r2SCAN+rVV10 gives an M-phase (P21/c) Hf0.5Zr0.5O2 (011) film with 8 layers of metal ions and vacuum on both sides (ordering: alternating Hf/Zr planes, surface substitution: O → 2 F, substitutions per face per cell: 1, cell area: 38 Å²) (remark: not checked against measurements) a surface formation energy (mean of both faces, relative to the crystal and free HF and H2O at 0 K) of 0.45 J m-2, a relative energy ΔE with the bulk m-phase (P21/c) and isolated HF and H2O at 0 K as reference states of 132.5 meV per cation, a substitution energy per O replaced with 2 F, relative to the clean slab, with HF as reactant and H2O as by-product (negative if exothermic) of -3.370 eV, an abs(E_vac(top face) − E_vac(bottom face)) of 0.03 eV and an ionization energy shift with respect to the bare film (referenced to the bulk band edge, average of both faces) of 1.94 eV. LDA on r2SCAN+rVV10 geometries predicts that a free-standing (211) slab of antipolar orthorhombic (Pbca) HfO2 with 5 cation layers (indexed with a = 10.0 Å, b = 5.2 Å, c = 5.0 Å, clean slab biaxially strained by +3%) (remark: not checked against measurements) has a surface formation energy (mean of both faces, relative to the equally strained crystal) of 1.58 J m-2, a total energy minus that of the strain-free bulk P21/c structure of 604.7 meV per cation, an energy of the equally strained parent crystal relative to the unstrained bulk monoclinic (P21/c) phase of 135.4 meV per cation and an abs(E_vac(top face) − E_vac(bottom face)) of 0.62 eV. r2SCAN+rVV10 predicts that a vacuum-separated ZrO2 (111) slab containing 5 cation planes and constructed from the nonpolar orthorhombic structure (space group Pbcn) (planes indexed using lattice constants 5.0, 5.6, 5.2 Å, after adsorption of 4 H2O on each face of the 48 Å² cell) (remark: this method missed its lab check; the Pbcn crystal isn't quite a minimum) has a surface formation energy (mean of both faces, relative to the crystal and free H2O at 0 K) of -0.30 J m-2 and an energy of adsorption on the initially bare film, per H2O (negative when energetically favoured) of -1.380 eV.